Simulation summary

Formula & Space group & System & Theory & Remark & Result \\
\hline
InHBr & C2/m & (001) surface, 13.4 Å film & TM & - & theoretical band gap 2.29 eV \\
La$_6$AuGa & C2/m, monoclinic & Zn incorporated on the Au sublattice, sublattice concentration 1/4 & mBEEF & - & density of states within about 0.4 eV of the Fermi level 0.975 states/eV per atom \\
ordered Cd$_{0.5}$Zn$_{0.5}$S & Cm, monoclinic & - & r2SCAN meta-GGA & - & hole mass (harmonic mean over directions) 0.514 m_e \\
ordered K$_{0.25}$Na$_{1.75}$O & Imm2, orthorhombic & - & DD-RSH-CAM & - & theoretical band gap 3.63 eV \\
TiCrN & P4/nmm, tetragonal & - & MS1 & - & density of states within about 0.2 eV of the Fermi level 0.581 states/eV per atom \\
TaTi$_5$C$_4$Si$_2$ & P-3m1, trigonal & neutral Ti vacancy defect (site 3 of 3), supercell size: 48 atoms, reference: pure elements & r2SCAN+SOC & - & formation energy 7.82 eV \\
Ni$_2$InSn$_2$ & - & (100)-oriented film, ~9 Å slab cut parallel to the {100} planes of the tetragonal parent structure & r2SCAN meta-GGA & - & work function 4.45 eV \\
Hf2AlN MAX phase & P63/mmc & neutral H interstitial, 32-atom cell & DFT (PBEsol) & - & density of states within about 0.4 eV of the Fermi level 0.331 states/eV per atom \\
(110) RuSn surface & Pm-3m, cubic & 4.5 Å thick film & optB88-vdW & doubtful: it includes the strain energy of another functional's geometry & surface energy 1.10 J/m2 \\
YSnSe$_2$O & Cmme, orthorhombic & Lu incorporated on the Y sublattice, sublattice concentration 1/6 & r2SCAN+D3(BJ) & doubtful: it includes the strain energy of another functional's geometry & substitution energy 0.32 eV \\
V$_2$Co$_3$ & P2$_1$/m, monoclinic & - & HSE06 hybrid DFT & - & density of states within about 0.4 eV of the Fermi level 0.516 states/eV per atom \\
strontium tin oxide (SrSnO$_3$) & Imma, orthorhombic & P incorporated on the O sublattice (4-fold site), x_P = 16.7% & DFT-LDA & - & net spin moment of the cell 0.935 μB; largest spin moment on one atom 0.266 μB \\
(110) SrCuGe surface & I4$_1$md, tetragonal & 6.1 Å thick film & r2SCAN meta-GGA & - & surface energy 0.87 J/m2 \\
CoNiCu & P4mm, tetragonal & - & HISS & - & density of states within about 0.2 eV of the Fermi level 0.247 states/eV per atom; spin polarisation near the Fermi level -20.82 %; largest spin moment on one atom 2.173 μB \\
(11-20) Au$_2$Cu$_2$Sn$_3$Bi surface & P3m1, trigonal & 10.7 Å thick film & r2SCAN+SOC & - & work function 4.38 eV \\
BaLaAgS$_3$ & C2/m, monoclinic & neutral antisite La on the Ag sublattice, supercell size: 36 atoms, reference: pure elements & vdW-DF2 & doubtful: it includes the strain energy of another functional's geometry & formation energy -1.44 eV \\
HfZr$_2$TaSe$_8$ & P2/m, monoclinic & neutral antisite Hf on the Zr sublattice (site 2 of 2), supercell size: 24 atoms, reference: pure elements & optB88-vdW & doubtful: it includes the strain energy of another functional's geometry & formation energy 0.09 eV \\
Hg3CdSeSTe2 & Pm & - & PET-OMat-S (machine-learned potential) & - & bulk modulus 39 GPa \\
PdCd & - & (110)-oriented film, thickness ~11 Å, Hg replacing the outermost Cd atoms & TM & doubtful & density of states within about 0.2 eV of the Fermi level 0.452 states/eV per atom \\
PbSbO$_2$I & Cmcm, orthorhombic & - & r2SCAN+rVV10 & doubtful & hole mass (harmonic mean over directions) 0.867 m_e \\
ThSi2-type YSi2 & I41/amd & Cd substituting for Si, 1 in 20 & DFT-LDA & - & density of states within about 0.4 eV of the Fermi level 0.419 states/eV per atom \\
copper(II) oxide (CuO) & P4$_2$/mmc, tetragonal & Br incorporated on the O sublattice, sublattice concentration 1/16 & optB86b-vdW & doubtful: it includes the strain energy of another functional's geometry & substitution energy 2.54 eV \\
Ge$_2$CSn$_3$Si$_2$ & Cm, monoclinic & - & DFT (PBEsol) & - & formation energy 0.28 eV/atom \\
Cd3Zn2S5 & C2 & (100) surface, 4.5 Å film & HSE06 hybrid DFT & - & ionization potential 6.84 eV \\